## TlMoF6 (thallium molybdenum fluoride) (C2/m, #12)
r2SCAN+U results
Tl 6s electron count per atom (filled states): 1.9
centre of gravity of the occupied Tl 6s states with respect to the top of the valence band: -2.44 eV
Tl 6p electron count per atom (filled states): 0.3
centre of gravity of the occupied Tl 6p states with respect to the top of the valence band: -4.85 eV
Mo 4d electron count per atom (filled states): 3.1
centre of gravity of the occupied Mo 4d states with respect to the top of the valence band: -5.55 eV

## LaPd2SnSb (lanthanum palladium tin antimonide) (P4/nmm, #129)
r2SCAN results
La 5d electron count per atom (filled states): 2.0
La 5d-band center vs. E_F (occupied states): -2.25 eV
La 4f electron count per atom (filled states): 0.2
La 4f-band center vs. E_F (occupied states): -1.67 eV
Pd 4d electron count per atom (filled states): 9.3
Pd 4d-band center vs. E_F (occupied states): -3.37 eV

## CaVTeO6 (P-31c, #163)
r2SCAN results
V 3d electron count per atom (filled states): 2.9
centre of gravity of the occupied V 3d states with respect to the top of the valence band: -3.65 eV
Te 5s electron count per atom (filled states): 0.7
centre of gravity of the occupied Te 5s states with respect to the top of the valence band: -10.63 eV
Te 5p electron count per atom (filled states): 1.2
centre of gravity of the occupied Te 5p states with respect to the top of the valence band: -6.87 eV

## BaCu2Zn2As3 (barium copper zinc arsenide) (Cmcm, #63)
r2SCAN results
As 4s electron count per atom (filled states): 1.8
As 4s-band center vs. E_F (occupied states): -11.03 eV
As 4p electron count per atom (filled states): 4.5
As 4p-band center vs. E_F (occupied states): -3.03 eV